tetragonal Al2Ca3O6 (space group I4/mmm); r2SCAN meta-GGA; formation enthalpy -3.25 eV per atom; vs observed: Al2Ca3O6 (Pa-3): formation enthalpy -861 kcal/mol, or -3.39 eV/atom (298 K)
orthorhombic Co2TeO3F2 (space group Pnma); r2SCAN+U; formation enthalpy -1.69 eV per atom
CuMg3O4 (space group Cmmm); r2SCAN meta-GGA; formation enthalpy -2.36 eV per atom
monoclinic WCu2O5 (space group C2/m); r2SCAN meta-GGA; formation enthalpy -1.47 eV per atom
ZnMnAl4Se8 (space group P-4); r2SCAN+rVV10; formation enthalpy -0.98 eV per atom
monoclinic SnHgCu2Te3Se (space group Cm); r2SCAN+rVV10; formation enthalpy -0.20 eV per atom
cubic Sc3SbTe3 (space group I4132); r2SCAN+rVV10; formation enthalpy -1.34 eV per atom
CaCl2-type CaBr2; r2SCAN+rVV10; formation enthalpy -2.29 eV per atom; vs observed: formation enthalpy -682.8 kJ/mol
hexagonal RuCaO3 (space group P6322); r2SCAN meta-GGA; formation enthalpy -2.01 eV per atom
In4Se5S (space group C2/m); r2SCAN+rVV10; formation enthalpy -0.62 eV per atom
Zn2Sn2SbP3 (space group C2); r2SCAN+rVV10; formation enthalpy -0.19 eV per atom
monoclinic NH4FePO4·H2O (space group Pc); r2SCAN+U+rVV10; formation enthalpy -1.38 eV per atom
monoclinic AgSnO5As (space group C2/c); r2SCAN meta-GGA; formation enthalpy -1.32 eV per atom
monoclinic AsS2 (space group C2); r2SCAN+rVV10; formation enthalpy -0.13 eV per atom
rhombohedral InSc3S6 (space group R3); r2SCAN meta-GGA; formation enthalpy -1.79 eV per atom
monoclinic NH4Ni(HCO2)Cl2 (space group C2/c); r2SCAN+U+rVV10; formation enthalpy -0.87 eV per atom